First-principles data

the Ag-Cd-In compound Ag3CdIn (P21/m, No. 11) was studied in DFT (r2SCAN), where its mean atomic volume equals 19 Å3/atom.
As3Se2 (C2/m, No. 12) was studied in rev-vdW-DF2, where its mean atomic volume equals 27 Å3/atom.
MgTe (Fm-3m) was studied in HSEsol, where its formation energy equals -1.0 eV atom⁻¹. In experiments on MgTe (phase not stated), the formation enthalpy is -50 kcal/mol (298 K).
Within hybrid DFT (HSE06), the strontium hafnium sulfide Sr2HfS4 (Pbca, No. 61) is found to have a computed bandgap energy of 2.4 eV.
A (11-22)-oriented surface of Co2SbO6 (P-31m, No. 162) was studied in r2SCAN+rVV10, where its E_vac − EF equals 6.2 eV.
the vanadium osmium silicide V6OsSi (Pm-3, No. 200) was studied in r2SCAN with the RPA's correction, where its RPA-corrected average energy of a set of vacancies equals 2.83 eV.
Within DFT (r2SCAN), a (211)-oriented surface of tetragonal titanium dodecaberyllide is found to have a surface energy of 2.6 J/m2.
antiperovskite Ni3CdN was studied in DFT (LDA), where its formation energy equals -0.2 eV atom⁻¹.
Within DFT (r2SCAN), the Ti-Ta-In compound Ti47TaIn16 (Cm, No. 8) is found to have a formation energy of -0.2 eV atom⁻¹.
the lanthanum molybdenum oxide LaMoO5 (P21/c, No. 14) was studied in DFT (r2SCAN), where its formation energy equals -2.6 eV atom⁻¹.
Within hybrid DFT (HSE06), MgGeAs2 (I-42d) is found to have a computed Eg^dir of 1.51 eV, a computed energy gap including spin-orbit interaction of 1.45 eV, a crystal density of 4.15 g/cm³ and a signed distance to the hull of all other phases (positive above) of 8 meV/atom.
Within DFT (r2SCAN), the radium tin oxide Ra3Sn2O7 (I4/mmm, No. 139) is found to have a crystal density of 8.74 g/cm³, a signed distance to the hull of all other phases (positive above) of -1 meV/atom and a cohesive energy Ec of 5.01 eV atom⁻¹.
Within r2SCAN+U, Mn3(PO4)2 (trimanganese bis(orthophosphate)) (P21/c, No. 14) is found to have a shear modulus of 36 GPa and a Young modulus of 96 GPa.
Within DFT (r2SCAN), cubic SrMoO3 (Pm-3m) is found to have a crystal density of 6.07 g/cm³, a cohesive energy Ec of 5.83 eV atom⁻¹ and a density of states at the Fermi level of 0.281 per eV per atom. Experiment gives it a density of 6.127 g/cm³ (cubic perovskite, theoretical density).
Within a search for surface states (r2SCAN+rVV10), ordered CdTe0.875S0.125 (F-43m, No. 216) is found to have a semilocal-DFT surface bandgap of 0.87 eV.
the barium aluminum germanide Ba7Al4Ge9 (Fmm2, No. 42) was studied in r2SCAN+rVV10, where its bulk modulus K equals 43 GPa.
Within r2SCAN+rVV10, Th4Ge3Se (I4/mmm, No. 139) is found to have a particle elongation (Gibbs–Wulff construction) of 1.03, an ECS flatness of 1, a surface energy weighted by Wulff facet area fractions of 1.10 J/m2, a formation energy of a 5-nanometer particle of -0.906 eV atom⁻¹, a sphericity of the Wulff shape of 0.82 and a {001} Wulff area fraction of 29.8 %.
tetragonal Cu3SnS4 was studied in hybrid DFT (HSE06), where its computed bandgap energy equals 0.0 eV. Experimentally, Cu3SnS4 (tetragonal, I-42m) has an optical gap of 1.35 eV (spray pyrolysis film, optical absorption).
Within DFT (r2SCAN), a (10-17)-oriented surface of O3-NaRhO2 is found to have a surface energy of 1.3 J/m2.
The Cu interstitial in ordered MgTe0.5Se0.5 (R3m, No. 160) was studied in r2SCAN+rVV10, where its change in total cell magnetisation on addition of one copper atom equals 0.00 μ_B.
Within r2SCAN+rVV10, defect chalcopyrite zinc selenogallate (I-4, No. 82) is found to have a shear modulus of 29 GPa and a Young modulus of 71 GPa.
The Ni interstitial in Sc8C4N (R-3m, No. 166) was studied in DFT (r2SCAN) (remark: with one C atom pushed out of its site, with the framework broken), where its Ni binding energy (one added atom) equals -0.84 eV.
Within the study of a defect (r2SCAN, against HSE06's band edges), the Cu interstitial in zirconium tin oxide Zr3SnO8 (P-43m, No. 215) is found to have a formation energy of the defect with the Fermi level at mid-gap, under growth conditions that favour it of 3.06 eV and a formation energy of interstitial Cu at mid-gap, referenced to elemental Cu of 3.06 eV.
PrVO3 (Pnma) was studied in r2SCAN+rVV10, where its bulk modulus K equals 188 GPa.
A (110)-oriented surface of neodymium gold antimonide Nd3Au3Sb4 (I-43d, No. 220) was studied in r2SCAN+rVV10 (remark: 4f levels left out), where its ionisation energy equals 4.7 eV.
CdAlAsSe (Pca21) was studied in HSE06+D3, where its net spin moment equals 0.0 μ_B/atom.
A (110)-oriented surface of BaAl4Sb2O12 (I4/m, No. 87) was studied in DFT (r2SCAN) (remark: may be polar), where its surface energy equals 1.9 J/m2.
Within a calculation of effective masses (r2SCAN on HSE06's structure, without spin-orbit coupling), the silver copper sulfide Ag3CuS2 (I41/a, No. 88) is found to have an energy separation to the next band at the valence band maximum of 0.15 eV.
A (113)-oriented surface of palladium thallium selenide Pd5TlSe (P4/mmm, No. 123) was studied in DFT (r2SCAN), where its E_vac − EF equals 4.7 eV.
The Zn interstitial in Zr7O8N4 (P1, No. 1) was studied in DFT (r2SCAN), where its Zn binding energy (one added atom) equals -4.34 eV, its intercalation voltage for one added Zn atom equals -2.17 V, its ΔV_rel(Zn_i) equals 11.6 Å³ and its change in total cell magnetisation on addition of one zinc atom equals 0.00 μ_B.
Within r2SCAN+rVV10, Cu2SiTeS2 (Imm2) is found to have a mean atomic volume of 20 Å3/atom.
A (101)-oriented surface of Ni2B (dinickel boride) (I4/mcm, No. 140) (without spin polarization) was studied in DFT (r2SCAN), where its surface energy equals 2.5 J/m2.